Computed values

When the second intermediate in the aqueous cleavage of the Si-Si bond of SiF3-SiH3 (a cluster model of silicon) by F⁻ with NH4⁺ (3 further explicit waters, etchant at 1 mol/L, its parts already together, associative path; at this point: adduct) is calculated with ωB97M-V/SMD//B3LYP-D4, the Wiberg bond order between the central Si and the leaving Si is 0.84, the intrinsic atomic orbital (IAO) charge on the Si center is 1.68 e, the charge of the departing Si atom in the intrinsic atomic orbital basis is 0.22 e and the Wiberg bond order of the new Si–O bond is 0.31.

When the intermediate in the aqueous oxidation of the Si-Si bond of SiF2-Si on an edge of a ten-atom cage cut from silicon and capped with H, as on a (100) face (a cluster model of silicon) by H2O2 with HCl (3 further explicit waters, etchant at 1 mol/L, its parts already together, multistep oxidation; at this point: adduct) is calculated with ωB97M-V/SMD//B3LYP-D4, the Wiberg bond order between the central Si and the leaving Si is 0.88, the intrinsic atomic orbital (IAO) charge on the Si center is 1.21 e, the charge of the departing Si atom in the intrinsic atomic orbital basis is -0.04 e and the Wiberg bond order of the new Si–O bond is 0.45.

When the second transition state in the aqueous oxidation of the Si-Si bond of SiH2(SiH3)-SiH3 (a cluster model of silicon) by H2O2 (2 further explicit waters, etchant at 1 mol/L, multistep oxidation; at this point: Si-O forms, Si-Si breaks and O-O breaks) is calculated with ωB97M-V/SMD//B3LYP-D4, the Wiberg bond order between the central Si and the leaving Si is 0.85, the intrinsic atomic orbital (IAO) charge on the Si center is 0.16 e, the charge of the departing Si atom in the intrinsic atomic orbital basis is 0.59 e and the Wiberg index for the partially formed Si-O bond is 0.10.

We ran ωB97M-V/SMD//B3LYP-D4 on the third transition state in the aqueous cleavage of the Si-Si bond of Si(NH2)3-SiH3 (a cluster model of silicon-rich nitride) by HF2⁻ (3 further explicit waters, etchant at 1 mol/L, associative path; at this point: Si-Si breaks) and found that its Wiberg bond order between the central Si and the leaving Si is 0.24, its intrinsic atomic orbital (IAO) charge on the Si center is 1.79 e and its charge of the departing Si atom in the intrinsic atomic orbital basis is -0.26 e.

When the first transition state in the aqueous cleavage of the Si-Si bond of SiF3-Si(GeH3)3 (a cluster model of SiGe) by OH⁻ (3 further explicit waters, etchant at 1 mol/L, associative path; at this point: Si-O forms and 2 H transfers) is calculated with ωB97M-V/SMD//B3LYP-D4, the Wiberg bond order between the central Si and the leaving Si is 0.92, the intrinsic atomic orbital (IAO) charge on the Si center is 1.68 e, the charge of the departing Si atom in the intrinsic atomic orbital basis is -0.13 e and the Wiberg index for the partially formed Si-O bond is 0.17.

We ran ωB97M-V/SMD//B3LYP-D4 on the first transition state in the aqueous oxidation of the Si-Si bond of Si(OH)3-Si(SiH3)3 (a cluster model of silicon) by peracetic acid (3 further explicit waters, etchant at 1 mol/L, multistep oxidation; at this point: Si-O forms and H transfer) and found that its Wiberg bond order between the central Si and the leaving Si is 0.84, its intrinsic atomic orbital (IAO) charge on the Si center is 1.57 e, its charge of the departing Si atom in the intrinsic atomic orbital basis is -0.28 e and its Wiberg index for the partially formed Si-O bond is 0.22.

We ran ωB97M-V/SMD//B3LYP-D4 on the transition state in the aqueous cleavage of the Si-Si bond of SiH-Si at a corner of a ten-atom cage cut from silicon and capped with H, as on a (111) face (a cluster model of silicon) by HF with H3O⁺ (3 further explicit waters, etchant at 1 mol/L, its parts already together, direct path with no adduct; at this point: Si-F forms, Si-Si breaks and 3 H transfers) and found that its Wiberg bond order between the central Si and the leaving Si is 0.12, its intrinsic atomic orbital (IAO) charge on the Si center is 0.67 e, its charge of the departing Si atom in the intrinsic atomic orbital basis is -0.24 e and its Wiberg index for the partially formed Si-F bond is 0.53.